Sc$_3$SbSe$_3$Te$_3$ (Pm)
functional: PBE+rVV10L
hole conductivity effective mass (directional harmonic mean): 0.326 m_0

Ba$_2$LaNbO$_6$ (C2/m)
functional: PBE
remark: doubtful
hole conductivity effective mass (directional harmonic mean): 1.950 m_0

ordered Mg$_{0.2}$Cd$_{0.4}$Zn$_{0.4}$Te (Imm2), biaxial ε$_∥$ = +2%, (001) plane
functional: PBEsol
hole conductivity effective mass (directional harmonic mean): 0.210 m_0
total energy per atom referenced to zero strain: 3.376 meV per atom
direction-averaged in-plane stress σ$_{ip}$ (positive for tension): 0.887 GPa

TiSnSi$_2$O$_8$ (C2)
functional: PBEsol
remark: doubtful: the cells may differ in a second way, such as a distortion that only some of them made, so their differences needn't come from the stated change
hole conductivity effective mass (directional harmonic mean): 3.829 m_0

BaB$_2$ZrO$_6$ (R$\bar{3}$)
functional: PW91
hole conductivity effective mass (directional harmonic mean): 3.284 m_0

Al$_2$GeSiO$_7$ (Cm)
functional: revPBE
remark: doubtful
hole conductivity effective mass (directional harmonic mean): 1.944 m_0

NaNS$_2$ (Imm2)
functional: PBE
hole conductivity effective mass (directional harmonic mean): 2.612 m_0

ordered CdS$_{0.6}$Se$_{0.4}$ (R3m), +3% (0001) biaxial strain, out-of-plane dimension fixed
functional: PBEsol
hole conductivity effective mass (directional harmonic mean): 0.213 m_0
total energy per atom referenced to zero strain: 16.59 meV per atom
direction-averaged in-plane stress σ$_{ip}$ (positive for tension): 3.453 GPa

Li$_4$CaB$_2$O$_6$ (Pnnm), biaxial ε$_∥$ = -1.5%, (100) plane
functional: PBE
remark: doubtful
hole conductivity effective mass (directional harmonic mean): 6.293 m_0

ScGe$_2$SbS$_5$ (P3m1)
functional: rev-vdW-DF2
remark: doubtful
hole conductivity effective mass (directional harmonic mean): 1.138 m_0

ordered Ga$_{0.5}$Al$_{0.5}$BN$_2$ (Cm), biaxial ε$_∥$ = +1.2%, (001) plane
functional: PBEsol
hole conductivity effective mass (directional harmonic mean): 0.672 m_0
total energy per atom referenced to zero strain: 3.649 meV per atom
direction-averaged in-plane stress σ$_{ip}$ (positive for tension): 5.995 GPa

Mg$_2$NF (P$\bar{3}$m1)
functional: LDA
remark: doubtful: the gap is so narrow that the bands may be inverted
hole conductivity effective mass (directional harmonic mean): 0.285 m_0

Sn2GeSiO8 (Cmm2), -1.2% biaxial strain in the (010) plane
functional: PBE
hole conductivity effective mass (directional harmonic mean): 1.627 m_0

CaHgGeSe$_3$ (P$\bar{6}$)
functional: PBE
hole conductivity effective mass (directional harmonic mean): 0.907 m_0

ordered InGa$_{0.5}$Al$_{0.5}$O$_3$ (Cm), biaxial ε$_∥$ = -1.2%, (100) plane
functional: PBEsol
remark: doubtful
hole conductivity effective mass (directional harmonic mean): 1.854 m_0

ordered Mg$_{0.75}$Zn$_{0.25}$O (R$\bar{3}$m), biaxial ε$_∥$ = -3%, (0001) plane
functional: PBE
hole conductivity effective mass (directional harmonic mean): 1.105 m_0
total energy per atom referenced to zero strain: 21.42 meV per atom
direction-averaged in-plane stress σ$_{ip}$ (positive for tension): -12.14 GPa